## monoclinic MnFePd4Al8 [P2/m, No. 10]
r2SCAN meta-GGA results
Mn–neighbour distance averaged over the 14 closest atoms: 2.775 Å
Fe–neighbour distance averaged over the 14 closest atoms: 2.739 Å

## MnReFe4Al6 [C2/m]
DFT (PBEsol) results
Mn–neighbour distance averaged over the 14 closest atoms: 2.694 Å
Re–neighbour distance averaged over the 14 closest atoms: 2.701 Å